Simulation summary

crystal, symmetry, case, functional, result, measured
HfCd2, P63/mmc, -1% biaxial strain in the (0001) plane, PBE, mean density of states in a window of roughly ±0.4 eV centred on EF 0.953 states/eV per atom; ΔE vs. the undeformed cell 2.094 meV atom⁻¹; average in-plane stress (σxx + σyy)/2 (tensile > 0) -1.791 GPa, -
rock-salt barium selenide, -, ε_biax = +2.4% in the (001) plane, PBEsol, calculated smallest direct gap 2.025 eV, "unstrained BaSe (NaCl type, Fm-3m): smallest direct gap 3.66 eV (single crystal, 2 K, direct gap at X point)"
monoclinic Pt3NiGeSi3, Pm, "[100] axis strained by +2%, remaining dimensions unchanged", PBEsol, mean distance to the closest neighbouring atom 2.390 angstrom; shortest Ge–neighbor distance in the first coordination shell 2.395 angstrom; first-shell Ge bond distance (max.) 2.817 angstrom, -
trigonal CoCu, P3m1, -, PBE, mean density of states in a window of roughly ±0.2 eV centred on EF 0.720 states/eV per atom; spin polarisation in the vicinity of the Fermi level -52.68 %; maximum spin magnetic moment on a single atom 1.690 μ_B, -